First-principles data

Formula, Symmetry, System, Method, Remark, Result
carborundum, P63mc, "Ta_Si at the Si core of the basal-plane 30° Shockley partial dislocation, 4H polytype, Burgers vector 1/3⟨1-100⟩, line along ⟨11-20⟩, glide plane (0001), core structure: glide set, with its core atoms paired along the line, one defect per 12.3 Å of line", r2SCAN, this method missed its lab check in Si, "defect–dislocation binding energy for q = +1, positive for attraction 0.74 eV; defect–dislocation binding energy for q = 0, positive for attraction 1.15 eV"
Ta, Im-3m, "Nb on Ta's site at the ⟨100⟩ edge dislocation, Burgers vector ⟨100⟩, line along ⟨011⟩, glide plane (011), one defect per 9.3 Å of line", PBEsol, the same calculation in r2SCAN missed its lab check, "segregation energy to the dislocation, sign chosen so that positive means attraction 0.08 eV"
aluminium antimonide, F-43m, "Ge_Al at the Al core of the 90° Shockley partial dislocation, Burgers vector 1/6⟨112⟩, line along ⟨110⟩, glide plane (111), core structure: glide set, with the double-period reconstruction, one defect per 17.5 Å of line", HSE06 on r2SCAN geometries, "the same calculation in r2SCAN missed its lab check in Si; includes the potential of a charged line, which depends on the cell", "defect–dislocation binding energy for q = +1, positive for attraction 0.99 eV"
elemental silicon, Fd-3m, "interstitial As at the perfect 60° dislocation, Burgers vector 1/2⟨110⟩, line along ⟨110⟩, glide plane (111), core structure: glide set, with a 5/7 ring and its core atoms paired along the line, one defect per 15.4 Å of line", r2SCAN, this method missed its lab check, "defect–dislocation interaction energy, attraction counted as positive, Fermi energy 0.21 eV above the valence band edge 3.07 eV; defect–dislocation interaction energy, attraction counted as positive, Fermi energy 0.34 eV above the valence band edge 2.94 eV"
aluminium arsenide, F-43m, "Cu interstitial at the Al-core 30° Shockley partial dislocation, Burgers vector 1/6⟨112⟩, line along ⟨110⟩, glide plane (111), core structure: glide set, with its core atoms paired along the line, one defect per 16.1 Å of line", dielectric-dependent r2SCAN hybrid on r2SCAN geometries, "the same calculation in r2SCAN missed its lab check in Si; includes the potential of a charged line, which depends on the cell", "defect–dislocation binding energy for q = +1, positive for attraction 0.50 eV"
InP, F-43m, "Cu on In's site at the In core of the 90° Shockley partial, Burgers vector 1/6⟨112⟩, line along ⟨110⟩, glide plane (111), core structure: glide set, with the double-period reconstruction, one defect per 16.7 Å of line", r2SCAN, this method missed its lab check in Si, "dislocation binding energy (positive = attractive), EF at 64% of the gap above the VBM, charge 0 at the core and -2 in the bulk 1.11 eV; defect–dislocation binding energy for q = +1, positive for attraction 2.26 eV; defect–dislocation binding energy for q = 0, positive for attraction 1.72 eV"
GaAs, F-43m, "Ni on Ga's site at the As core of the Lomer edge dislocation, Burgers vector 1/2⟨110⟩, line along ⟨110⟩, glide plane (001), core structure: 5/7 ring, one defect per 16.0 Å of line", HSE06 on r2SCAN geometries, "the same calculation in r2SCAN missed its lab check in Si; may be much too strong, as the cell's other dislocations add to the shear; includes the potential of a charged line, which depends on the cell; the crystal between the cell's cores is strongly sheared", "defect–dislocation binding energy for q = -1, positive for attraction 0.80 eV"
gallium mononitride, P63mc, "Cd substituting for Ga at an a-type threading edge dislocation (TED), Burgers vector 1/3⟨11-20⟩, line along [0001], glide plane (1-100), core structure: 5/7 ring, one defect per 10.4 Å of line", HSE06 on r2SCAN geometries, the same calculation in r2SCAN missed its lab check in Si, "dislocation binding energy (positive = attractive), EF at 51% of the gap above the VBM, charge 0 at the core and -1 in the bulk 1.57 eV; defect–dislocation binding energy for q = 0, positive for attraction 2.80 eV; defect–dislocation binding energy for q = -1, positive for attraction 1.40 eV"
germanium, Fd-3m, "Pd substituting for Ge at the 30° Shockley partial, Burgers vector 1/6⟨112⟩, line along ⟨110⟩, glide plane (111), core structure: glide set, with its core atoms paired along the line, one defect per 16.1 Å of line", HSE06 on r2SCAN geometries, the same calculation in r2SCAN missed its lab check in Si; an electronic state is unsure, "defect–dislocation interaction energy, attraction counted as positive, Fermi energy 0.11 eV above the valence band edge 1.15 eV; defect–dislocation interaction energy, attraction counted as positive, Fermi energy 0.61 eV above the valence band edge 1.44 eV"
wolfram, Im-3m, "substitutional Nb on the W site at the 1/2⟨111⟩ 71° mixed dislocation, Burgers vector 1/2⟨111⟩, line along ⟨111⟩, glide plane (110), one defect per 8.2 Å of line", r2SCAN on PBEsol geometries, this method missed its lab check, "segregation energy to the dislocation, sign chosen so that positive means attraction 0.37 eV"
gallium(III) antimonide, F-43m, "C_Sb at the Ga core of the 30° Shockley partial dislocation, Burgers vector 1/6⟨112⟩, line along ⟨110⟩, glide plane (111), core structure: glide set, with its core atoms paired along the line, one defect per 17.3 Å of line", dielectric-dependent r2SCAN hybrid on r2SCAN geometries, "the same calculation in r2SCAN missed its lab check in Si; includes the potential of a charged line, which depends on the cell; an electronic state is unsure", "defect–dislocation binding energy for q = -1, positive for attraction 0.30 eV"
gallium monophosphide, F-43m, "As_Ga at the P core of the 90° Shockley partial dislocation, Burgers vector 1/6⟨112⟩, line along ⟨110⟩, glide plane (111), core structure: glide set, with the double-period reconstruction, one defect per 15.4 Å of line", HSE06 on r2SCAN geometries, "the same calculation in r2SCAN missed its lab check in Si; includes the potential of a charged line, which depends on the cell", "defect–dislocation interaction energy, attraction counted as positive, Fermi energy 0.52 eV above the valence band edge 0.45 eV; defect–dislocation interaction energy, attraction counted as positive, Fermi energy 1.48 eV above the valence band edge 2.35 eV"
zinc monosulfide, F-43m, "P_S at the Zn core of the 30° Shockley partial dislocation, Burgers vector 1/6⟨112⟩, line along ⟨110⟩, glide plane (111), core structure: glide set, unreconstructed, one defect per 15.2 Å of line", r2SCAN, "this method missed its lab check in Si; includes the potential of a charged line, which depends on the cell", "defect–dislocation interaction energy, attraction counted as positive, Fermi energy 0.99 eV above the valence band edge 0.84 eV; defect–dislocation interaction energy, attraction counted as positive, Fermi energy 1.88 eV above the valence band edge 0.84 eV"
zinc monoxide, P63mc, "Cd substituting for Zn at an undissociated basal screw dislocation, Burgers vector 1/3⟨11-20⟩, line along ⟨11-20⟩, core structure: shuffle set, in the middle of a six-membered ring, one defect per 12.9 Å of line", HSE06 on r2SCAN geometries, the same calculation in r2SCAN missed its lab check in Si, "defect–dislocation binding energy for q = 0, positive for attraction 0.53 eV"
carbon, Fd-3m, "W substituting for C at the Lomer dislocation, Burgers vector 1/2⟨110⟩, line along ⟨110⟩, glide plane (001), core structure: 5/7 ring, one defect per 10.1 Å of line", HSE06 on r2SCAN geometries, the same calculation in r2SCAN missed its lab check in Si; the crystal between the cell's cores is strongly sheared, "defect–dislocation interaction energy, attraction counted as positive, Fermi energy 0.03 eV above the valence band edge 7.69 eV; defect–dislocation interaction energy, attraction counted as positive, Fermi energy 4.49 eV above the valence band edge 10.20 eV"
ZnSe, F-43m, "Se vacancy at the perfect screw dislocation, Burgers vector 1/2⟨110⟩, line along ⟨110⟩, lowest core structure found, one defect per 16.0 Å of line", r2SCAN, "this method missed its lab check in Si; the core shifts or is rebuilt, so it depends on the defects' spacing", "defect–dislocation interaction energy, attraction counted as positive, Fermi energy 0.12 eV above the valence band edge 1.30 eV; defect–dislocation interaction energy, attraction counted as positive, Fermi energy 1.77 eV above the valence band edge 1.48 eV"